Simulation summary

1. monoclinic GaCoO3 (C2/m, monoclinic): DFT (r2SCAN) compression modulus 195 GPa
2. Ag2SnTe3 (Imm2): r2SCAN+rVV10 compression modulus 44 GPa
3. tetragonal ordered Cd0.5Zn0.5MnTe2 (I-42m, tetragonal): r2SCAN+rVV10 compression modulus 45 GPa
4. monoclinic AlCuGeSiP4 (Pc, monoclinic): DFT (r2SCAN) compression modulus 97 GPa
5. orthorhombic Zn4Ru3Ni9Ba7KGeAs15 (Pmm2, orthorhombic): DFT (r2SCAN) compression modulus 60 GPa
6. hexagonal InN (P63mc, hexagonal): r2SCAN+rVV10 compression modulus 144 GPa [observed: InN (wurtzite, P63mc): bulk modulus 125.5 GPa (fitted with unusually high pressure derivative 12.7, angle-dispersive X-ray diffraction)]
7. cubic Sn6BiTlTe8 (Fm-3m, cubic): r2SCAN+rVV10 compression modulus 44 GPa
8. tetragonal InPt4 (P4/m, tetragonal): DFT (r2SCAN) compression modulus 229 GPa
9. Al2MoO6 (P42/mnm): DFT-PBEsol compression modulus 223 GPa
10. monoclinic Ge10Se17F6 (C2, monoclinic): r2SCAN+rVV10 compression modulus 17 GPa
11. Ca2Ir2In (C2/c): DFT (r2SCAN) compression modulus 80 GPa
12. monoclinic V2HgO6 (C2/m, monoclinic): r2SCAN+U compression modulus 34 GPa
13. monoclinic Si4N5 (C2/m, monoclinic): DFT-PBEsol compression modulus 187 GPa
14. hexagonal BiMgCs (P63/mmc, hexagonal): r2SCAN+rVV10 compression modulus 20 GPa
15. rhombohedral Zn8Zr2Sr2Na (R3m, rhombohedral): r2SCAN+rVV10 compression modulus 38 GPa
16. Cs4Na2Gd2H3F9 (Pm-3m): DFT (r2SCAN) compression modulus 31 GPa